First-principles data

crystal, case, method, remark, result
an O vacancy in amorphous In-W-Zn oxide (In:W:Zn = 3:1:2), mean over sites, DD-PBE0 + transition-state theory with r²SCAN prefactors, a learned potential made the glass; not checked against measurements; in r2SCAN it would probably ionise first at some sites; a larger cell would probably lower r2SCAN's barrier at some sites, "log10(k/s⁻¹) for the lowest-barrier vacancy jump at 100 °C, q = 0 -3.8; log10(k/s⁻¹) for the lowest-barrier vacancy jump at 250 °C, q = 0 1.2; log10(k/s⁻¹) for the lowest-barrier vacancy jump at 400 °C, q = 0 3.9"
a-In-Ga-Zn-O (In:Ga:Zn = 1:4:1) containing an H_i defect, "per-site values, averaged", HSE06 (relaxed in HSE06) + transition-state theory with r²SCAN prefactors, a learned potential made the glass; not checked against measurements; in r2SCAN it would probably ionise first at some sites; a larger cell would probably lower r2SCAN's barrier at some sites, "log10 hopping rate [s⁻¹], metal-bound H to OH, lowest-E_a hop, charge state -1, 100 °C -2.5; log10 hopping rate [s⁻¹], metal-bound H to OH, lowest-E_a hop, charge state -1, 250 °C 2.0"
amorphous gallium tin oxide (Ga:Sn = 1:1 in atomic ratio) with interstitial hydrogen, "per-site values, averaged", DD-PBE0 + transition-state theory with r²SCAN prefactors, a learned potential made the glass; not checked against measurements; in r2SCAN it would probably ionise first at some sites, "log10(k/s⁻¹) of the lowest-barrier metal-to-metal H hop at 100 °C, q = -1 -3.1; log10(k/s⁻¹) of the lowest-barrier metal-to-metal H hop at 250 °C, q = -1 1.4; log10(k/s⁻¹) of the lowest-barrier metal-to-metal H hop at 400 °C, q = -1 3.9"
vacant O site in amorphous In–Si oxide (In:Si = 5:1), "per-site values, averaged", HSE06 + transition-state theory with r²SCAN prefactors, a learned potential made the glass; not checked against measurements, "log10(k/s⁻¹) for the lowest-barrier vacancy jump at 100 °C, q = +2 3.6; log10(k/s⁻¹) for the lowest-barrier vacancy jump at 250 °C, q = +2 6.3; log10(k/s⁻¹) for the lowest-barrier vacancy jump at 400 °C, q = +2 7.8"